| Compound | Space group | Case | Method | Molecular NH₃ adsorption energy (DFT, r2SCAN) [eV] |
|---|---|---|---|---|
| trigonal BaSr₂As₂ | P3̄m1, trigonal | (0001) surface plane | DFT (r2SCAN) | -0.62 |
| monoclinic ThAs₂ | P2₁/m, monoclinic | (001) surface plane | DFT (r2SCAN) | -1.01 |
| orthorhombic YCoSi₂ | Cmcm, orthorhombic | (131) surface plane | DFT (r2SCAN) | -1.05 |
| orthorhombic Nb₄C₃ | Cmmm, orthorhombic | (201) surface plane | DFT (r2SCAN) | -0.95 |
| La22YThOTe46 | P1 | (001) surface | DFT (r2SCAN) | -1.16 |
| rhombohedral CaSn₃ | R3̄m, rhombohedral | (0001) surface plane | DFT (r2SCAN) | -0.49 |
| rhombohedral CaGa₂AlAs₃ | R3m, rhombohedral | (112̄0) surface plane | DFT (r2SCAN) | -1.23 |
| rhombohedral SrCa₃Zr₁₆C₁₂N₈ | R3̄m, rhombohedral | (0001) surface plane | DFT (r2SCAN) | -0.93 |